Simulation summary

Within GGA-PBEsol, Pb2BeZnSe4 (space group Pmmm, no. 47) is found to have an electronic density of states near the Fermi level (within about 0.2 eV) of 0.269 states/eV per atom. 1T-TiTe2 (space group P-3m1) (-2% biaxial strain in the (11-20) plane) was studied in optB88-vdW, where its electronic density of states near the Fermi level (within about 0.2 eV) equals 0.492 states/eV per atom, its avg. Fermi velocity vF equals 3.720 10⁵ m/s, its E_strained − E_unstrained equals 5.201 meV per atom and its average in-plane stress (σxx + σyy)/2 (tensile > 0) equals -1.623 GPa. BaMgAg (space group P4/nmm) was studied in r2SCAN+rVV10, where its electronic density of states near the Fermi level (within about 0.2 eV) equals 0.785 states/eV per atom. Within OFR2, CoCuAl (space group I4mm, no. 107) is found to have an electronic density of states near the Fermi level (within about 0.2 eV) of 0.465 states/eV per atom and an avg. Fermi velocity vF of 4.040 10⁵ m/s. Cr3Al4 (space group I4/mmm, no. 139) (-0.8% (001) biaxial strain) was studied in LDA, where its electronic density of states near the Fermi level (within about 0.2 eV) equals 0.548 states/eV per atom, its spin polarization near EF equals -8.45 % and its maximum atom-resolved spin moment equals 1.582 μ_B. Within LAK, ZrPdPtTl (space group F-43m) is found to have an electronic density of states near the Fermi level (within about 0.2 eV) of 0.591 states/eV per atom and an avg. Fermi velocity vF of 4.787 10⁵ m/s. Within mBEEF, V3MoC4 (space group P4/mmm, no. 123) (keeping the V3CrC4 lattice) is found to have an electronic density of states near the Fermi level (within about 0.2 eV) of 0.478 states/eV per atom. Ti3Ta2NbGe4 (space group Amm2, no. 38) (-1% (001) biaxial strain) was studied in r²SCAN, where its electronic density of states near the Fermi level (within about 0.2 eV) equals 0.325 states/eV per atom, its E_strained − E_unstrained equals 3.323 meV per atom and its average in-plane stress (σxx + σyy)/2 (tensile > 0) equals -3.186 GPa. PtInSi (space group P4/nmm, no. 129) was studied in GGA-PBEsol, where its electronic density of states near the Fermi level (within about 0.2 eV) equals 0.325 states/eV per atom. Within MS-B86bl, SrCaMg2Zn2Ge4 (space group C222) (+2% uniaxial strain along [001]) is found to have an electronic density of states near the Fermi level (within about 0.2 eV) of 0.290 states/eV per atom. Within optB88-vdW, LaFeCuAl5 (space group Imm2, no. 44) is found to have an electronic density of states near the Fermi level (within about 0.2 eV) of 0.522 states/eV per atom. Within r²SCAN, ScNiAl2 (space group Cmcm) (+3.6% uniaxial strain along [100]) is found to have an electronic density of states near the Fermi level (within about 0.2 eV) of 0.430 states/eV per atom, an E_strained − E_unstrained of 9.105 meV per atom and a uniaxial stress (tension positive) of 5.192 GPa.